Relaxed structures from a DFT study of B at the Σ7 (111) twist grain boundary in fcc Cu

They can include metastable forms and reference structures, such as a clean host or a free molecule. Learned potentials proposed many of the starting structures, and made any amorphous part.

A periodic cell (BCu272), relaxed in r2SCAN with the first 42 atoms held:
273
Lattice="10.0342 5.7932 0 -10.0342 5.7932 0 0.9193 1.8469 27.0566" pbc="T T T"
Cu -2.649 2.04 0.041
Cu -4.966 2.892 0.038
Cu 1.723 2.892 0.038
Cu -0.711 3.716 0.015
Cu 5.978 3.716 0.015
Cu -7.898 6.226 0.034
Cu -1.209 6.226 0.034
Cu 5.481 6.226 0.034
Cu -5.994 7.833 0.041
Cu 0.696 7.833 0.041
Cu -1.621 8.685 0.038
Cu 2.634 9.509 0.015
Cu -0.296 1.278 0.087
Cu -3.052 4.601 0.088
Cu 3.637 4.601 0.088
Cu -5.489 5.315 0.107
Cu 1.201 5.315 0.107
Cu 7.89 5.315 0.107
Cu -3.64 7.071 0.087
Cu 3.049 7.071 0.087
Cu 0.293 10.394 0.088
Cu 1.228 2.668 24.914
Cu -2.705 5.989 24.91
Cu 3.984 5.988 24.91
Cu -4.551 7.746 24.891
Cu 2.138 7.746 24.891
Cu 8.828 7.746 24.891
Cu -2.117 8.461 24.914
Cu 4.572 8.461 24.914
Cu 0.64 11.782 24.91
Cu 3.565 3.552 24.982
Cu -0.69 4.374 24.962
Cu -5.063 5.232 24.956
Cu 1.626 5.232 24.956
Cu -6.964 6.836 24.963
Cu -0.274 6.836 24.963
Cu 6.415 6.836 24.963
Cu 0.22 9.345 24.982
Cu 6.91 9.345 24.982
Cu -4.034 10.167 24.962
Cu 2.655 10.167 24.962
Cu -1.718 11.024 24.956
Cu 2.633 1.768 2.124
Cu 0.252 2.613 2.115
Cu -2.137 3.417 2.11
Cu 4.551 3.416 2.11
Cu -4.521 4.248 2.136
Cu 2.169 4.247 2.137
Cu -6.939 5.08 2.119
Cu -0.248 5.08 2.118
Cu 6.44 5.079 2.116
Cu -9.315 5.926 2.136
Cu -2.625 5.924 2.135
Cu 4.064 5.925 2.132
Cu -5.021 6.732 2.137
Cu 1.669 6.734 2.135
Cu 8.359 6.732 2.135
Cu -0.712 7.562 2.123
Cu 5.979 7.562 2.121
Cu -3.094 8.406 2.115
Cu 3.596 8.408 2.114
Cu 1.207 9.212 2.111
Cu -1.176 10.042 2.137
Cu 1.201 1.48 4.194
Cu -1.184 2.303 4.187
Cu -3.572 3.127 4.186
Cu 3.115 3.127 4.191
Cu -5.967 3.962 4.189
Cu 0.724 3.96 4.189
Cu -1.667 4.782 4.185
Cu 5.019 4.784 4.181
Cu -4.057 5.613 4.196
Cu 2.634 5.615 4.192
Cu 9.323 5.615 4.197
Cu -6.449 6.439 4.195
Cu 0.242 6.441 4.189
Cu 6.931 6.438 4.186
Cu -2.147 7.273 4.19
Cu 4.545 7.275 4.184
Cu -4.533 8.096 4.188
Cu 2.159 8.1 4.185
Cu -0.229 8.923 4.19
Cu -2.624 9.754 4.186
Cu 1.675 10.58 4.19
Cu -3.1 4.487 6.25
Cu -1.191 6.145 6.248
Cu 5.497 6.146 6.244
Cu 3.11 6.978 6.247
Cu 7.413 7.798 6.25
Cu 5.022 8.63 6.247
Cu -4.061 9.458 6.248
Cu -0.231 1.181 6.262
Cu 1.678 2.834 6.263
Cu -0.709 3.66 6.256
Cu 3.586 4.49 6.25
Cu -5.493 5.319 6.262
Cu 1.199 5.32 6.251
Cu 7.887 5.319 6.253
Cu -7.881 6.147 6.266
Cu -3.585 6.974 6.258
Cu -5.972 7.798 6.263
Cu 0.722 7.806 6.255
Cu -1.671 8.63 6.25
Cu 2.631 9.463 6.256
Cu 0.243 10.287 6.261
Cu 0.247 2.534 8.339
Cu -2.145 3.362 8.316
Cu 4.536 3.368 8.317
Cu -4.534 4.191 8.311
Cu 2.153 4.194 8.317
Cu -6.928 5.031 8.338
Cu -0.231 5.022 8.313
Cu 6.452 5.027 8.31
Cu -2.626 5.848 8.307
Cu 4.062 5.853 8.305
Cu -5.024 6.678 8.339
Cu 1.678 6.681 8.311
Cu 8.369 6.678 8.317
Cu -7.408 7.5 8.347
Cu -0.716 7.504 8.31
Cu 5.976 7.505 8.309
Cu -3.114 8.338 8.314
Cu 3.583 8.34 8.307
Cu 1.196 9.171 8.33
Cu -1.196 9.986 8.314
Cu 0.724 11.646 8.339
Cu -1.187 2.248 10.397
Cu -3.584 3.063 10.382
Cu 3.099 3.063 10.39
Cu 0.729 3.9 10.388
Cu -1.659 4.726 10.361
Cu 5.024 4.731 10.361
Cu -4.056 5.544 10.367
Cu 2.635 5.545 10.369
Cu 0.259 6.385 10.372
Cu 6.946 6.394 10.371
Cu -2.167 7.22 10.359
Cu 4.528 7.223 10.358
Cu -4.551 8.044 10.396
Cu 2.146 8.041 10.375
Cu -0.249 8.852 10.376
Cu -2.63 9.704 10.377
Cu 4.068 9.7 10.367
Cu 1.687 10.541 10.429
Cu -0.712 11.337 10.373
Cu 1.207 1.396 10.451
Cu -6.469 6.38 10.456
Cu -3.039 4.399 12.42
Cu 3.641 4.396 12.422
Cu -5.461 5.26 12.441
Cu -1.189 6.144 12.363
Cu 5.501 6.146 12.366
Cu -3.626 6.866 12.424
Cu 3.077 6.855 12.423
Cu 9.754 6.861 12.431
Cu 2.674 9.379 12.411
Cu 0.26 10.168 12.402
Cu 1.634 2.773 12.475
Cu -0.668 3.631 12.453
Cu 1.219 5.271 12.468
Cu 7.898 5.278 12.459
Cu -5.992 7.769 12.473
Cu 0.714 7.771 12.468
Cu 7.401 7.778 12.478
Cu -1.735 8.577 12.455
Cu 4.972 8.585 12.456
Cu -4.027 9.43 12.455
Cu -7.888 6.042 13.025
Cu 0.334 1.687 14.628
Cu 2.657 2.394 14.625
Cu -1.728 3.305 14.589
Cu 0.704 4.124 14.579
Cu -3.649 5.031 14.613
Cu 3.047 5.019 14.621
Cu -5.516 6.61 14.571
Cu 7.892 6.626 14.589
Cu 1.215 6.657 14.584
Cu -3.068 7.513 14.624
Cu 3.607 7.539 14.62
Cu -0.674 8.286 14.591
Cu 5.982 8.283 14.603
Cu -5.086 9.105 14.593
Cu 1.613 9.24 14.568
Cu -2.619 9.934 14.571
Cu 3.957 9.991 14.551
Cu -0.204 10.893 14.606
Cu -1.209 5.758 14.672
Cu 5.471 5.76 14.675
B 2.011 11.617 15.061
Cu -6.503 5.54 16.616
Cu -1.2 9.67 16.644
Cu 5.45 9.672 16.642
Cu -0.263 3.056 16.662
Cu 2.133 3.857 16.66
Cu -2.185 4.69 16.679
Cu 4.509 4.691 16.689
Cu 0.242 5.528 16.669
Cu 6.923 5.52 16.674
Cu -4.083 6.366 16.666
Cu 2.618 6.362 16.675
Cu 9.283 6.376 16.691
Cu -8.375 7.174 16.695
Cu -1.679 7.184 16.678
Cu 5.003 7.182 16.683
Cu -5.969 8.014 16.692
Cu 0.712 8.016 16.659
Cu 7.38 8.008 16.672
Cu 3.082 8.839 16.67
Cu -3.597 8.852 16.662
Cu 1.175 10.508 16.673
Cu 1.171 2.76 18.737
Cu -3.135 3.585 18.734
Cu 3.559 3.582 18.749
Cu -0.738 4.417 18.735
Cu 5.953 4.411 18.741
Cu -5.044 5.244 18.714
Cu 1.658 5.24 18.736
Cu -2.648 6.069 18.736
Cu 4.043 6.068 18.745
Cu -6.945 6.893 18.748
Cu -0.254 6.896 18.736
Cu 6.433 6.892 18.742
Cu -4.553 7.725 18.741
Cu 2.131 7.726 18.737
Cu 8.819 7.731 18.741
Cu -2.167 8.554 18.73
Cu 4.519 8.554 18.734
Cu 0.221 9.378 18.731
Cu 2.61 10.209 18.739
Cu -1.687 11.03 18.739
Cu 0.695 11.861 18.756
Cu -1.697 3.297 20.805
Cu 0.698 4.128 20.804
Cu -3.605 4.951 20.801
Cu 3.086 4.95 20.812
Cu -1.216 5.776 20.803
Cu 5.474 5.773 20.809
Cu -5.517 6.607 20.803
Cu 1.17 6.609 20.803
Cu 7.861 6.608 20.805
Cu -3.124 7.434 20.799
Cu 3.562 7.434 20.8
Cu 10.251 7.436 20.805
Cu -7.433 8.261 20.813
Cu -0.74 8.263 20.805
Cu 5.948 8.262 20.808
Cu -5.039 9.085 20.809
Cu 1.651 9.087 20.806
Cu -2.645 9.919 20.805
Cu 4.045 9.921 20.801
Cu -0.258 10.741 20.812
Cu 2.13 11.566 20.814
Cu -0.247 3.016 22.861
Cu 2.135 3.845 22.887
Cu -2.164 4.649 22.88
Cu 4.526 4.647 22.884
Cu 0.217 5.494 22.874
Cu 6.908 5.493 22.875
Cu -4.089 6.322 22.858
Cu 2.599 6.323 22.861
Cu -8.385 7.131 22.868
Cu -1.695 7.131 22.863
Cu 4.994 7.131 22.865
Cu -6.008 7.974 22.88
Cu 0.681 7.975 22.878
Cu 7.37 7.976 22.879
Cu -3.59 8.807 22.86
Cu 3.099 8.808 22.859
Cu -1.208 9.636 22.886
Cu 5.481 9.638 22.884
Cu 1.182 10.44 22.884
Cu 3.564 11.285 22.875
Cu -0.746 12.115 22.863

A slab (BCu273), relaxed in r2SCAN with the first 42 atoms held:
274
Lattice="10.0342 5.7932 0 -10.0342 5.7932 0 0 0 37.83" pbc="T T F"
Cu -1.196 1.985 16.758
Cu 1.238 2.7 16.771
Cu -3.12 3.577 16.845
Cu 3.57 3.576 16.845
Cu -7.377 4.401 16.824
Cu -0.688 4.401 16.824
Cu 6.002 4.401 16.824
Cu -5.055 5.263 16.818
Cu 1.634 5.263 16.818
Cu 8.324 5.262 16.818
Cu -9.389 6.02 16.764
Cu -2.7 6.02 16.764
Cu 3.989 6.02 16.764
Cu -6.956 6.858 16.823
Cu -0.267 6.858 16.823
Cu 6.422 6.858 16.823
Cu -4.541 7.778 16.758
Cu 2.148 7.778 16.758
Cu -2.107 8.493 16.771
Cu 4.583 8.493 16.771
Cu 0.225 9.37 16.845
Cu -6.488 5.548 18.933
Cu 0.201 5.548 18.933
Cu 6.891 5.547 18.933
Cu -1.233 1.346 19.019
Cu -3.642 2.269 18.954
Cu 3.047 2.269 18.954
Cu 0.613 3.101 19.006
Cu -1.733 3.868 18.957
Cu 4.956 3.868 18.957
Cu -4.057 4.72 18.957
Cu 2.633 4.72 18.957
Cu -8.827 6.426 19.011
Cu -2.138 6.426 19.011
Cu 4.552 6.426 19.011
Cu -4.577 7.139 19.019
Cu 2.112 7.139 19.019
Cu -0.297 8.062 18.954
Cu -2.732 8.894 19.006
Cu 3.957 8.894 19.006
Cu 1.612 9.661 18.957
Cu -0.712 10.513 18.957
Cu 5.268 6.172 5.495
Cu -4.126 2.552 6.437
Cu 3.499 7.526 6.448
Cu 0.156 1.642 6.506
Cu 2.595 2.489 6.507
Cu -1.718 3.281 6.506
Cu 5 3.299 6.477
Cu 0.717 4.135 6.507
Cu -6.026 4.172 6.497
Cu -3.616 4.968 6.501
Cu 3.189 5.019 6.505
Cu -7.935 5.811 6.506
Cu -1.21 5.765 6.507
Cu 7.656 6.549 6.526
Cu -5.53 6.627 6.504
Cu 1.183 6.605 6.509
Cu -3.124 7.409 6.499
Cu -0.734 8.247 6.509
Cu 1.616 9.126 6.508
Cu -2.627 9.866 6.48
Cu -0.292 10.759 6.512
B 5.752 5.159 7.034
Cu 5.028 7.074 8.434
Cu -0.763 0.541 8.539
Cu 1.629 1.375 8.542
Cu -2.667 2.201 8.545
Cu -0.269 3.029 8.539
Cu -4.572 3.829 8.533
Cu 2.138 3.864 8.538
Cu -2.181 4.676 8.544
Cu -6.485 5.506 8.549
Cu 0.22 5.505 8.547
Cu -4.095 6.325 8.546
Cu 2.615 6.344 8.547
Cu -1.694 7.154 8.545
Cu -6.011 7.981 8.546
Cu 3.095 8.804 8.538
Cu 4.518 4.649 8.615
Cu 0.704 7.985 8.553
Cu -3.606 8.795 8.558
Cu -1.199 9.631 8.556
Cu 1.173 10.476 8.553
Cu 6.935 5.473 8.659
Cu -1.222 1.914 10.597
Cu 1.168 2.746 10.597
Cu -3.13 3.574 10.603
Cu 3.553 3.561 10.627
Cu -7.421 4.39 10.605
Cu -0.739 4.399 10.601
Cu -5.04 5.22 10.599
Cu 1.659 5.228 10.603
Cu 8.362 5.221 10.64
Cu -9.338 6.053 10.601
Cu -2.652 6.056 10.6
Cu 4.045 6.054 10.614
Cu -6.958 6.877 10.603
Cu -0.259 6.881 10.605
Cu 6.428 6.886 10.624
Cu -4.568 7.705 10.605
Cu 2.136 7.708 10.606
Cu -2.169 8.538 10.607
Cu 4.529 8.514 10.569
Cu 0.227 9.361 10.613
Cu 5.954 4.381 10.669
Cu 0.218 1.641 12.658
Cu -4.083 2.475 12.672
Cu 2.6 2.466 12.678
Cu -1.692 3.295 12.668
Cu 4.992 3.285 12.693
Cu -5.983 4.121 12.659
Cu 0.705 4.129 12.665
Cu -3.6 4.955 12.669
Cu 3.091 4.952 12.681
Cu -7.902 5.772 12.668
Cu -1.214 5.777 12.667
Cu 5.476 5.778 12.687
Cu -5.521 6.607 12.667
Cu 1.175 6.61 12.668
Cu 7.863 6.611 12.68
Cu -3.126 7.436 12.663
Cu 3.569 7.437 12.663
Cu -0.736 8.264 12.676
Cu 1.657 9.085 12.675
Cu -2.636 9.918 12.692
Cu -0.246 10.744 12.687
Cu -0.741 0.546 14.726
Cu 1.653 1.349 14.724
Cu -2.658 2.198 14.745
Cu -0.24 3.028 14.719
Cu -4.546 3.861 14.746
Cu 2.142 3.859 14.749
Cu -2.159 4.661 14.742
Cu -6.466 5.502 14.732
Cu 0.223 5.505 14.734
Cu 6.913 5.506 14.744
Cu -4.087 6.337 14.72
Cu 2.604 6.338 14.722
Cu -1.689 7.145 14.724
Cu 5.001 7.148 14.728
Cu -6.006 7.984 14.75
Cu 0.689 7.987 14.743
Cu -3.584 8.818 14.729
Cu 3.107 8.821 14.722
Cu 1.19 10.452 14.747
Cu 4.531 4.66 14.751
Cu -1.198 9.651 14.754
Cu -3.145 3.612 21.041
Cu 3.544 3.611 21.04
Cu -5.528 4.455 21.031
Cu 1.161 4.454 21.031
Cu -7.916 5.258 21.031
Cu -1.226 5.258 21.031
Cu 5.463 5.258 21.03
Cu -6.028 6.922 21.034
Cu 0.661 6.922 21.034
Cu 7.35 6.922 21.034
Cu 0.2 9.405 21.041
Cu -2.183 10.248 21.031
Cu -0.266 0.297 21.054
Cu 1.631 1.973 21.053
Cu -0.766 2.779 21.053
Cu -3.611 6.091 21.055
Cu 3.078 6.09 21.055
Cu -1.714 7.766 21.053
Cu 4.975 7.766 21.053
Cu -4.111 8.573 21.053
Cu 2.578 8.573 21.053
Cu 0.197 1.679 23.114
Cu -2.196 2.504 23.108
Cu -4.581 3.339 23.108
Cu 2.108 3.339 23.108
Cu -6.967 4.161 23.104
Cu -0.278 4.161 23.104
Cu 6.411 4.161 23.104
Cu -2.666 4.987 23.108
Cu 4.024 4.986 23.108
Cu -5.06 5.819 23.105
Cu 1.63 5.819 23.105
Cu 8.319 5.819 23.105
Cu -7.451 6.643 23.105
Cu -0.762 6.643 23.105
Cu 5.928 6.643 23.105
Cu -3.148 7.472 23.114
Cu 3.542 7.472 23.114
Cu -5.541 8.297 23.108
Cu 1.149 8.297 23.107
Cu -1.236 9.132 23.108
Cu 0.679 10.78 23.108
Cu -1.239 1.4 25.175
Cu -3.628 2.228 25.173
Cu 3.061 2.228 25.173
Cu 0.674 3.056 25.175
Cu -1.715 3.882 25.173
Cu 4.975 3.882 25.173
Cu -4.104 4.712 25.174
Cu 2.585 4.712 25.173
Cu -6.494 5.538 25.172
Cu 0.196 5.538 25.171
Cu 6.885 5.538 25.171
Cu -8.883 6.365 25.175
Cu -2.193 6.366 25.175
Cu 4.496 6.365 25.175
Cu -4.583 7.194 25.175
Cu 2.106 7.194 25.175
Cu -0.283 8.021 25.173
Cu -2.671 8.85 25.174
Cu 4.019 8.85 25.175
Cu 1.63 9.675 25.173
Cu -0.759 10.505 25.173
Cu -0.286 0.295 27.24
Cu 1.625 1.949 27.24
Cu -0.764 2.777 27.24
Cu -3.153 3.605 27.238
Cu 3.536 3.605 27.238
Cu -5.542 4.433 27.239
Cu 1.147 4.433 27.238
Cu -7.931 5.259 27.238
Cu -1.242 5.259 27.238
Cu 5.448 5.26 27.238
Cu -3.631 6.088 27.24
Cu 3.058 6.088 27.239
Cu -6.021 6.915 27.239
Cu 0.669 6.915 27.238
Cu 7.358 6.915 27.238
Cu -1.72 7.743 27.239
Cu 4.97 7.743 27.24
Cu -4.109 8.57 27.24
Cu 2.581 8.57 27.24
Cu 0.192 9.398 27.238
Cu -2.198 10.226 27.238
Cu 0.193 1.668 29.299
Cu -2.196 2.496 29.298
Cu -4.585 3.323 29.298
Cu 2.104 3.324 29.297
Cu -6.974 4.151 29.298
Cu -0.285 4.151 29.298
Cu 6.405 4.151 29.298
Cu -2.674 4.979 29.298
Cu 4.016 4.979 29.297
Cu -5.063 5.807 29.298
Cu 1.626 5.806 29.298
Cu 8.316 5.806 29.298
Cu -7.452 6.633 29.298
Cu -0.763 6.634 29.297
Cu 5.927 6.634 29.298
Cu -3.152 7.462 29.299
Cu 3.538 7.461 29.299
Cu -5.541 8.289 29.298
Cu 1.149 8.289 29.297
Cu -1.241 9.117 29.297
Cu 0.671 10.772 29.298
Cu -1.239 1.391 31.34
Cu -3.628 2.219 31.34
Cu 3.062 2.219 31.34
Cu 0.673 3.046 31.34
Cu -1.717 3.874 31.34
Cu 4.973 3.874 31.34
Cu -4.105 4.702 31.34
Cu 2.584 4.702 31.339
Cu -6.494 5.529 31.341
Cu 0.195 5.529 31.339
Cu 6.884 5.529 31.341
Cu -8.884 6.357 31.34
Cu -2.194 6.357 31.34
Cu 4.495 6.357 31.34
Cu -4.583 7.185 31.34
Cu 2.106 7.185 31.34
Cu -0.283 8.012 31.339
Cu -2.672 8.84 31.34
Cu 4.018 8.84 31.341
Cu 1.628 9.667 31.34
Cu -0.761 10.495 31.34

A slab (BCu273), relaxed in r2SCAN with the first 42 atoms held:
274
Lattice="10.0342 5.7932 0 -10.0342 5.7932 0 0 0 37.83" pbc="T T F"
Cu -1.196 1.985 16.758
Cu 1.238 2.7 16.771
Cu -3.12 3.577 16.845
Cu 3.57 3.576 16.845
Cu -7.377 4.401 16.824
Cu -0.688 4.401 16.824
Cu 6.002 4.401 16.824
Cu -5.055 5.263 16.818
Cu 1.634 5.263 16.818
Cu 8.324 5.262 16.818
Cu -9.389 6.02 16.764
Cu -2.7 6.02 16.764
Cu 3.989 6.02 16.764
Cu -6.956 6.858 16.823
Cu -0.267 6.858 16.823
Cu 6.422 6.858 16.823
Cu -4.541 7.778 16.758
Cu 2.148 7.778 16.758
Cu -2.107 8.493 16.771
Cu 4.583 8.493 16.771
Cu 0.225 9.37 16.845
Cu -6.488 5.548 18.933
Cu 0.201 5.548 18.933
Cu 6.891 5.547 18.933
Cu -1.233 1.346 19.019
Cu -3.642 2.269 18.954
Cu 3.047 2.269 18.954
Cu 0.613 3.101 19.006
Cu -1.733 3.868 18.957
Cu 4.956 3.868 18.957
Cu -4.057 4.72 18.957
Cu 2.633 4.72 18.957
Cu -8.827 6.426 19.011
Cu -2.138 6.426 19.011
Cu 4.552 6.426 19.011
Cu -4.577 7.139 19.019
Cu 2.112 7.139 19.019
Cu -0.297 8.062 18.954
Cu -2.732 8.894 19.006
Cu 3.957 8.894 19.006
Cu 1.612 9.661 18.957
Cu -0.712 10.513 18.957
Cu -2.226 9.79 5.501
Cu -0.645 8.215 6.448
Cu -0.164 10.719 6.439
Cu 0.205 1.606 6.51
Cu -4.066 2.458 6.512
Cu 2.609 2.457 6.505
Cu -1.697 3.237 6.51
Cu 4.991 3.299 6.475
Cu -5.958 4.122 6.507
Cu 0.686 4.098 6.508
Cu 3.064 4.941 6.501
Cu -3.575 4.976 6.506
Cu -7.863 5.775 6.505
Cu -1.21 5.768 6.503
Cu 5.431 5.794 6.48
Cu 7.838 6.404 6.525
Cu -5.485 6.614 6.508
Cu 1.195 6.581 6.504
Cu 3.57 7.434 6.506
Cu -3.069 7.55 6.505
Cu 1.699 9.077 6.498
B 6.724 4.296 7.038
Cu -1.299 9.652 8.434
Cu -0.727 0.514 8.548
Cu 1.652 1.35 8.548
Cu -2.64 2.167 8.541
Cu -0.258 3.003 8.546
Cu 2.13 3.837 8.546
Cu -4.541 3.854 8.547
Cu -2.158 4.662 8.541
Cu 0.227 5.495 8.546
Cu -4.064 6.339 8.538
Cu 2.612 6.331 8.547
Cu -1.675 7.156 8.542
Cu -5.999 7.972 8.548
Cu 0.688 7.992 8.537
Cu 1.162 10.455 8.534
Cu 4.51 4.671 8.558
Cu -6.463 5.493 8.551
Cu 4.995 7.171 8.556
Cu -3.628 8.803 8.616
Cu 3.09 8.816 8.551
Cu 6.882 5.522 8.657
Cu -1.216 1.905 10.602
Cu 1.175 2.738 10.602
Cu -3.12 3.572 10.603
Cu 3.565 3.564 10.61
Cu -7.432 4.396 10.604
Cu -0.732 4.392 10.602
Cu -5.033 5.226 10.604
Cu 1.66 5.223 10.603
Cu 8.349 5.22 10.626
Cu -9.336 6.045 10.604
Cu -2.643 6.054 10.596
Cu 4.047 6.054 10.607
Cu -6.952 6.875 10.608
Cu -0.253 6.878 10.602
Cu 6.424 6.897 10.641
Cu -4.567 7.698 10.624
Cu 2.129 7.71 10.599
Cu -2.164 8.534 10.611
Cu 4.519 8.545 10.606
Cu 0.198 9.365 10.572
Cu 5.941 4.394 10.668
Cu 0.22 1.639 12.661
Cu -4.084 2.482 12.684
Cu 2.606 2.469 12.675
Cu -1.691 3.292 12.669
Cu 4.993 3.288 12.694
Cu -5.989 4.13 12.669
Cu 0.705 4.127 12.668
Cu -3.598 4.956 12.669
Cu 3.092 4.952 12.674
Cu -7.904 5.774 12.671
Cu -1.212 5.775 12.665
Cu 5.473 5.781 12.693
Cu -5.521 6.607 12.678
Cu 1.175 6.609 12.667
Cu 7.862 6.61 12.682
Cu -3.123 7.434 12.669
Cu 3.565 7.438 12.663
Cu -0.733 8.263 12.67
Cu 1.647 9.087 12.662
Cu -2.637 9.918 12.686
Cu -0.251 10.741 12.675
Cu -0.74 0.544 14.724
Cu 1.654 1.352 14.724
Cu -2.657 2.197 14.748
Cu -0.24 3.027 14.72
Cu -4.547 3.864 14.748
Cu 2.143 3.859 14.747
Cu -2.158 4.661 14.74
Cu -6.469 5.504 14.738
Cu 0.223 5.505 14.734
Cu 6.913 5.505 14.744
Cu -4.086 6.337 14.724
Cu 2.603 6.337 14.72
Cu -1.687 7.145 14.724
Cu 4.999 7.149 14.731
Cu 0.689 7.987 14.742
Cu -3.584 8.819 14.729
Cu 3.102 8.821 14.718
Cu 1.188 10.453 14.744
Cu 4.53 4.661 14.752
Cu -6.005 7.986 14.751
Cu -1.198 9.651 14.75
Cu -3.145 3.613 21.04
Cu 3.545 3.612 21.04
Cu -5.528 4.455 21.031
Cu 1.162 4.455 21.031
Cu -7.915 5.258 21.03
Cu -1.226 5.259 21.031
Cu 5.463 5.259 21.03
Cu -6.028 6.922 21.034
Cu 0.661 6.922 21.034
Cu 7.351 6.922 21.034
Cu 0.2 9.406 21.041
Cu -2.183 10.248 21.032
Cu -0.266 0.298 21.054
Cu 1.631 1.974 21.053
Cu -0.766 2.78 21.053
Cu -3.611 6.091 21.054
Cu 3.079 6.091 21.055
Cu -1.714 7.767 21.053
Cu 4.976 7.767 21.053
Cu -4.111 8.573 21.053
Cu 2.578 8.573 21.053
Cu 0.197 1.68 23.114
Cu -2.196 2.505 23.108
Cu -4.581 3.34 23.108
Cu 2.109 3.34 23.108
Cu -6.967 4.162 23.104
Cu -0.278 4.162 23.104
Cu 6.411 4.162 23.103
Cu -2.665 4.987 23.108
Cu 4.024 4.987 23.108
Cu -5.059 5.82 23.105
Cu 1.63 5.82 23.105
Cu 8.32 5.82 23.105
Cu -7.451 6.644 23.104
Cu -0.761 6.643 23.105
Cu 5.928 6.644 23.105
Cu -3.148 7.473 23.114
Cu 3.542 7.473 23.114
Cu -5.54 8.298 23.108
Cu 1.149 8.298 23.107
Cu -1.236 9.133 23.108
Cu 0.679 10.781 23.108
Cu -1.238 1.402 25.175
Cu -3.628 2.229 25.173
Cu 3.062 2.229 25.172
Cu 0.674 3.057 25.174
Cu -1.714 3.883 25.173
Cu 4.975 3.883 25.172
Cu -4.104 4.713 25.173
Cu 2.586 4.713 25.173
Cu -6.493 5.54 25.171
Cu 0.196 5.54 25.171
Cu 6.885 5.54 25.171
Cu -8.882 6.367 25.175
Cu -2.193 6.367 25.175
Cu 4.497 6.366 25.175
Cu -4.583 7.195 25.175
Cu 2.107 7.195 25.175
Cu -0.283 8.022 25.173
Cu -2.67 8.851 25.174
Cu 4.019 8.851 25.175
Cu 1.631 9.676 25.172
Cu -0.759 10.507 25.173
Cu -0.286 0.296 27.239
Cu 1.625 1.951 27.239
Cu -0.763 2.778 27.239
Cu -3.153 3.606 27.238
Cu 3.537 3.606 27.237
Cu -5.542 4.434 27.238
Cu 1.148 4.434 27.238
Cu -7.931 5.261 27.238
Cu -1.241 5.261 27.238
Cu 5.449 5.261 27.238
Cu -3.631 6.089 27.24
Cu 3.059 6.089 27.239
Cu -6.02 6.917 27.238
Cu 0.669 6.916 27.238
Cu 7.359 6.917 27.238
Cu -1.719 7.744 27.239
Cu 4.97 7.744 27.239
Cu -4.108 8.572 27.239
Cu 2.581 8.572 27.239
Cu 0.192 9.399 27.238
Cu -2.197 10.228 27.238
Cu 0.194 1.67 29.298
Cu -2.196 2.497 29.297
Cu -4.585 3.325 29.297
Cu 2.105 3.325 29.297
Cu -6.973 4.153 29.298
Cu -0.284 4.153 29.298
Cu 6.406 4.153 29.297
Cu -2.673 4.98 29.297
Cu 4.016 4.98 29.297
Cu -5.063 5.808 29.298
Cu 1.627 5.808 29.297
Cu 8.316 5.808 29.297
Cu -7.451 6.635 29.297
Cu -0.762 6.635 29.297
Cu 5.928 6.635 29.297
Cu -3.151 7.463 29.298
Cu 3.538 7.463 29.298
Cu -5.54 8.291 29.297
Cu 1.149 8.291 29.297
Cu -1.24 9.118 29.297
Cu 0.671 10.773 29.297
Cu -1.238 1.393 31.34
Cu -3.627 2.22 31.34
Cu 3.063 2.22 31.339
Cu 0.674 3.048 31.339
Cu -1.716 3.876 31.34
Cu 4.974 3.876 31.339
Cu -4.105 4.703 31.34
Cu 2.585 4.703 31.339
Cu -6.494 5.531 31.34
Cu 0.195 5.531 31.34
Cu 6.885 5.531 31.34
Cu -8.883 6.358 31.34
Cu -2.193 6.358 31.34
Cu 4.496 6.358 31.34
Cu -4.583 7.186 31.34
Cu 2.107 7.186 31.339
Cu -0.282 8.014 31.339
Cu -2.671 8.842 31.34
Cu 4.018 8.841 31.34
Cu 1.629 9.669 31.34
Cu -0.76 10.497 31.34
